{"formula": "Mo₃Si", "sg": "Pm3̄n, #223", "xc": "r2SCAN meta-GGA", "remark": "not checked against measurements", "Schottky formation energy per f.u. (isolated vacancies) [eV]": 9.11, "formation energy of a well-separated antisite pair [eV]": 3.85, "molybdenum vacancy-interstitial pair formation energy, defects far apart [eV]": 9.91}
{"formula": "YMgPd", "sg": "P-62m", "case": "r2SCAN structure", "xc": "PBEsol + Boltzmann transport with a constant mean free path", "remark": "not checked against measurements", "three-axis average of the transverse orbital MR at a field-mean free path product of 100 T nm [%]": 3.7, "three-axis average of the transverse orbital MR at a field-mean free path product of 1000 T nm [%]": 69, "longitudinal orbital MR (three-axis average, field × mean free path = 100 T nm) [%]": 2.2, "longitudinal orbital MR (three-axis average, field × mean free path = 1000 T nm) [%]": 31}
{"formula": "wurtzite GaN", "sg": "P6₃mc, #186", "case": "interstitial nitrogen (Nᵢ), minimum-energy configuration at every charge state", "xc": "r2SCAN meta-GGA", "remark": "not checked against measurements", "transition level ε(+1/0) measured from the VBM [eV]": 1.46, "linear pressure coefficient of ε(+1/0) − E_VBM [meV/GPa]": -6, "rate of change with pressure of EC − ET for the (+1/0) level [meV/GPa]": 42}
{"formula": "Mn_2 on 2D hexagonal BN (monolayer)", "case": "lowest-energy isomer identified, without surface reaction", "xc": "rev-vdW-DF2", "remark": "the same calculation in r2SCAN+rVV10 missed its lab check", "energy released per atom when isolated adatoms aggregate into the cluster (positive if exothermic) [eV]": 0.37, "single-atom removal energy, referenced to an isolated adatom on the surface [eV]": 0.74, "cohesive energy per atom of the adsorbed cluster, including its bonding to the surface, vs. free atoms (positive = bound) [eV]": 0.53}
{"formula": "monoclinic HfO₂", "sg": "P2₁/c, #14", "case": "gold interstitial (Auᵢ), spin-polarized, total moment 0 μB at charge state +3 and 1 μB at charge state +2", "xc": "HSE06 hybrid DFT", "remark": "one charge is never the lowest (negative U); the host also self-traps holes; such values missed their lab check", "free-to-bound emission linewidth at 0 K (hole capture in charge state +2) [eV]": 0.57}
{"formula": "aqueous-phase Si–H scission of Si(OH)₃-H by the OH⁻ ion", "case": "with 3 extra explicit water molecules and 1 M etchant, via an associative route", "xc": "PBE0-D3(BJ)/SMD//B3LYP-D4", "remark": "this method missed its lab check", "G(product complex) − G(separated reactants) at 25 °C [kJ/mol]": -89.0}
{"formula": "rutile O₂Sn", "case": "hydrogen interstitial (Hᵢ), net charge +1 e", "xc": "r2SCAN meta-GGA", "nearest-neighbor H–O distance [Å]": 0.99, "k_stretch(H–O) for the nearest O [eV/Å²]": 38.7, "H–O distance to the 2nd nearest O atom [Å]": 2.05, "radial H–O force constant kr (2nd closest neighbouring O atom) [eV/Å²]": -1.6, "3rd to 4th shortest H–O interatomic distance [Å]": 2.33, "radial force constant per pair for the 3rd to 4th shortest H–O distances [eV/Å²]": -0.5}
{"formula": "selenium–iridium neutral-atom pair in isolation", "case": "lowest electronic state found, positive when Ir carries the partial positive charge", "xc": "scalar-relativistic r2SCAN", "dipole moment at a separation of 1.4 Å [D]": -0.32, "dipole moment at a separation of 1.5 Å [D]": -0.13, "dipole moment at a separation of 1.6 Å [D]": 0.00, "dipole moment at a separation of 1.8 Å [D]": 0.22, "dipole moment at a separation of 2 Å [D]": 1.39}
{"formula": "Al(CH₃)₂Cl(ads) → Al(CH₃)Cl(ads) + CH₃(ads) on mixed-terminated (Al/Rh) RhAl(110)", "xc": "optB88-vdW//rev-vdW-DF2", "remark": "this method puts whole depositions too far uphill", "ΔrE for separately adsorbed species [eV]": -0.11}
{"formula": "gas-phase reaction [NiI2]2 → 2 NiI2", "xc": "a collision-limit estimate on PBE0-D3(BJ)", "remark": "not checked against measurements; a ground state's spin is unsure", "common logarithm of an upper bound on the high-pressure-limit rate constant in s⁻¹ at 200 °C": 2.9, "common logarithm of an upper bound on the high-pressure-limit rate constant in s⁻¹ at 300 °C": 5.5, "common logarithm of an upper bound on the high-pressure-limit rate constant in s⁻¹ at 400 °C": 7.3}
{"formula": "aqueous-phase Si–Br scission of SiH₃-Br by the OH⁻ ion", "case": "explicit solvation by 3 extra waters, 1 molar etchant, direct channel, not via an adduct", "xc": "LC-ωPBE-D3(BJ)/SMD//B3LYP-D4", "remark": "this method missed its lab check; no saddle was found, so a constrained structure stands in for it; in ωB97M-V/SMD it lies below a neighboring minimum, so is no barrier from that side", "Gibbs free energy of the transition state (Si–O formation, Si–Br cleavage and H transfer) relative to the separated reactants at 25 °C [kJ/mol]": 31.0}
{"formula": "amorphous indium gallium zinc oxide with an atomic ratio of In:Ga:Zn = 3:1:2", "case": "O atom (bonded to 1 In and 2 Ga; 2.82 Å from the defect) at an O vacancy holding two H (charge 0; as two H on metals; the missing O was bonded to 2 In, 1 Ga and 1 Zn; nearest metals In at 2.1 Å, In at 2.1 Å, Ga at 2.3 Å, Zn at 2.8 Å and Ga at 3.3 Å)", "xc": "HSE06 on r2SCAN geometries", "remark": "such values missed their lab check; a learned potential made the glass; includes a lasting rearrangement of the glass", "C_Q (e²qQ/h) of ¹⁷O [MHz]": 5.33}
{"formula": "bare Mo(110)", "case": "full inhibitor layer of isopropanol (bound by iPrOH → C3H7O* + ½ H2), 1.54 nm² cell, 3.9 molecules per nm²", "xc": "rev-vdW-DF2//r2SCAN+rVV10", "remark": "r2SCAN+rVV10 missed its lab check on layers' densities and losses; the full layer's count is a toss-up", "mean ΔEr per molecule [eV]": -1.76, "re-adsorption reaction energy of the least strongly bound molecule [eV]": -1.47}
{"formula": "interstitial O in amorphous In-Zn oxide (In:Zn = 1:5)", "case": "at a site where it rests at charge 0 as a peroxide ion, with O bonded to Zn at 2.05 Å, In at 2.39 Å, and O bonded to Zn at 2.03 Å, Zn at 2.22 Å", "xc": "r2SCAN meta-GGA", "remark": "a learned potential made the glass; not checked against measurements, and a related check on crystals missed; the RPA puts such levels lower in energy; one site in one model", "transition level ε(0/-2) measured down from the CBM [eV]": 0.27}
{"formula": "amorphous Ga-Zn oxide (Ga:Zn = 1:2)", "case": "Ga atom (bonded to 4 O at 1.83 to 1.86 Å), defect-free, quenched sample 1", "xc": "HSE06 on r2SCAN geometries", "remark": "such values missed their lab check; a learned potential made the glass", "gallium-71 quadrupolar coupling C_Q [MHz]": 6.5}
{"formula": "cobalt–tin neutral-atom pair in isolation", "case": "state: lowest found, energy reference: free atoms", "xc": "scalar-relativistic ωB97M-V", "remark": "not checked against measurements", "pair potential V(r) at r = 0.7 Å [eV]": 629.4, "pair potential V(r) at r = 0.8 Å [eV]": 385.2, "pair potential V(r) at r = 0.9 Å [eV]": 244.8, "pair potential V(r) at r = 1 Å [eV]": 156.8, "pair potential V(r) at r = 1.1 Å [eV]": 100.0, "pair potential V(r) at r = 1.2 Å [eV]": 63.94}
{"formula": "the gas-phase dissociative ionization e⁻ + Au(CNMe) → Au⁺ + CNMe + 2 e⁻", "case": "CNMe: methyl isocyanide", "xc": "CCSD(T)//ωB97X-D3(BJ)", "remark": "not checked against measurements", "0 K thermochemical threshold energy [eV]": 10.13}
{"formula": "Cu", "sg": "Fm-3m", "case": "Mg-Cl pair (Mg on Cu's site and Cl on Cu's site), 108-site supercell", "xc": "r2SCAN meta-GGA", "remark": "this method missed its lab check on indium's pairs in Cu and Ag", "binding energy Eb in the most energetically favorable arrangement identified (positive values indicate attraction) [eV]": 0.232}
{"formula": "Ru", "sg": "P6₃/mmc, #194", "case": "Ti solute–vacancy exchange jump into a neighboring Ru site, 2.64 Å hop along (0.33, 0.67, 0.5) in fractional coordinates", "xc": "DFT (PBEsol)", "remark": "not checked against measurements", "saddle-point energy relative to the initial state [eV]": 0.73}
{"formula": "bare TiN(100)", "case": "ZrCl4 adsorbed, 1.16 nm² cell", "xc": "r2SCAN+rVV10", "adsorption-induced dipole moment per cell, positive if its positive end points away from the surface [e Å]": -0.64, "ΔWF upon adsorption [eV]": 0.95, "adsorption-energy ZPE correction [eV]": 0.05, "harmonic adsorption entropy at 250 °C and 1 bar [J/(mol K)]": -202}
{"formula": "gaseous WClBr4", "case": "name: tetrabromochlorotungsten", "xc": "binary-encounter-Bethe (BEB) theory on Hartree-Fock orbitals with an ωB97M-V threshold", "remark": "not checked against measurements; its ionization threshold is unsure; Hartree-Fock's electronic state may differ from DFT's", "total electron-impact ionization cross section Q_ion(10 eV) [Å²]": 0.272, "total electron-impact ionization cross section Q_ion(12 eV) [Å²]": 1.07, "total electron-impact ionization cross section Q_ion(15 eV) [Å²]": 3.94, "total electron-impact ionization cross section Q_ion(20 eV) [Å²]": 9.73, "total electron-impact ionization cross section Q_ion(30 eV) [Å²]": 16.7, "total electron-impact ionization cross section Q_ion(50 eV) [Å²]": 21.7}
{"formula": "Al-Sb bond breaking by HBr(aq) in AlSb modeled as an Al(OH)₂(H₂O)-SbH₂ cluster", "case": "1 M pre-complexed etchant, +3 explicit H2O, new metal-ligand bond forms first", "xc": "ωB97M-V/C-PCM//B3LYP-D4", "remark": "this method missed its lab check; includes the metal's uptake of water; the metal may hold too few waters", "ΔG of the reactant complex vs. separated reactants (25 °C) [kJ/mol]": -22.7, "free energy of the Al–Br bond-forming transition state TS1 relative to the isolated reactants at 25 °C [kJ/mol]": -21.9, "Gibbs free energy of the first intermediate (bond intact, new non-water ligand on the metal) relative to the separated reactants at 25 °C [kJ/mol]": -19.5, "free energy of the second transition state (Al–Sb bond breaking) relative to the isolated reactants at 25 °C [kJ/mol]": 17.6, "Gibbs energy of the second intermediate relative to the separated reactants (with the bond broken and a new group other than water on the metal, 25 °C) [kJ/mol]": -10.7, "free energy of the third activated complex (H transfer) relative to the sum of the individual reactant free energies at 25 °C [kJ/mol]": -11.2}
{"formula": "an interstitial O2 molecule in amorphous In-Ga-Zn oxide (In:Ga:Zn = 1:2:1)", "case": "at a site beside a void where it rests at charge 0 as a triplet O2 molecule, with O bonded to no metal, and O bonded to Zn at 2.46 Å, Fermi level at the conduction band minimum, against O2 gas", "xc": "r2SCAN meta-GGA", "remark": "a learned potential made the glass; not checked against measurements, and a related check on crystals missed; without dispersion; one site in one model", "defect formation energy, q = 0 [eV]": 0.22, "defect formation energy, q = -1 [eV]": -0.07, "defect formation energy, q = -2 [eV]": -0.47}
{"formula": "amorphous indium gallium zinc oxide with an atomic ratio of In:Ga:Zn = 1:1:4", "case": "O atom (neighbours Ga at 1.83 Å (which has 4 O), Ga at 1.85 Å (3 O), Zn at 1.97 Å (4 O); 2.92 Å from the defect) at an O vacancy (charge +1; the missing O was bonded to 1 In, 1 Ga and 2 Zn; nearest metals Ga at 1.8 Å, Zn at 2.0 Å, In at 2.5 Å, Zn at 2.6 Å and Ga at 3.2 Å)", "xc": "LAK on r2SCAN geometries", "remark": "not checked against measurements; a learned potential made the glass; this form is never the stable one in HSE06", "¹⁷O a_iso [MHz]": -29.1, "¹⁷O hyperfine principal value (smallest in magnitude) [MHz]": -17.7, "intermediate-magnitude principal value of the ¹⁷O hyperfine tensor [MHz]": -17.9, "¹⁷O hyperfine coupling Azz (largest-magnitude principal value) [MHz]": -51.6}